Calculated properties

With PET-MAD-S 1.6 (machine-learned potential), we obtain for CaPtF [R-3m] a min. optical phonon freq. at Γ (imag. as negative) of 68.58 cm-1.

With EAM (force field), we obtain for CoNi4Pd [Cmmm] (biaxially strained by +2.25% in the (001) plane) a min. optical phonon freq. at Γ (imag. as negative) of 125.4 cm-1.

With r2SCAN+SOC, we obtain for AcLaS2Se2Tl2 [P2/m] (shear strain of +0.75% between the [010] and [100] directions) a calculated E_g of 2.14 eV.

Calculations on KBO2 [I-42d] with SCAN+rVV10 yield a calculated E_g of 7.33 eV.